trigonal Sn3TeS2Se3 (P3m1) by r2SCAN+D3(BJ) => formation energy -0.41 eV per atom
WZrS2Se2 (P3m1), +1.6% biaxial strain in the (0001) plane by r2SCAN+rVV10 => softest optical mode frequency at q = 0 (negative if unstable) 21.18 cm-1
rhombohedral NaAuF2 (R-3m) by r2SCAN => static dielectric constant κ 5.2
rhombohedral Ba2LaPt3Sn3 (R32) by r2SCAN => density of electronic states g(E) within roughly 0.4 eV on either side of the Fermi level 0.669 states/eV per atom, highest Γ-point phonon frequency of the simulation cell 176.0 cm-1
MoCu (Amm2) by vdW-DF-cx => density of electronic states g(E) within roughly 0.2 eV on either side of the Fermi level 0.633 states/eV per atom
orthorhombic ordered HgS0.75Te0.25 (Amm2) by PBEsol => calculated E_gap 0.00 eV
Ta3Ir6Cu2Au (Immm) by GAM => density of electronic states g(E) within roughly 0.4 eV on either side of the Fermi level 0.597 states/eV per atom, mixing energy relative to TaIr2Cu and TaIr2Au in the I4/mmm structure 2.740 meV per atom
tetragonal HfZrMoCu (P4mm) by vdW-DF3-opt2 => density of electronic states g(E) within roughly 0.2 eV on either side of the Fermi level 0.869 states/eV per atom, avg. Fermi velocity v_F 3.782 10⁵ m/s
MgCu2GeTe4 (I-42m), +4.5% biaxial strain in the (001) plane by B1WC => calculated minimum vertical band gap 0.717 eV
trigonal ordered Cd0.5Zn0.5S0.625Se0.375 (P3m1) by r2SCANh => calculated E_gap 1.67 eV
monoclinic Pb5C2Ge3 (Cm) by r2SCAN => softest optical mode frequency at q = 0 (negative if unstable) 33.43 cm-1
KRhTe2 (P-3m1) by OFR2 => directional harmonic mean hole mass ⟨1/m_h*⟩⁻¹ 0.693 mₑ
cubic CsKSe (F-43m) by PBEsol => directional harmonic mean hole mass ⟨1/m_h*⟩⁻¹ 2.057 mₑ, Hill shear modulus 5.24 GPa, E_VRH 14.12 GPa, c11 25.97 GPa, c12 10.13 GPa
rhombohedral MgSnCu3Ag (R3m) by PBEsol => compression modulus 108 GPa
tetragonal CaNi4GeP2 (P4/mmm) by PBEsol => formation energy -0.68 eV per atom
orthorhombic NaInSeTe (I2_12_12_1) by SCAN+rVV10 => calculated E_gap 1.75 eV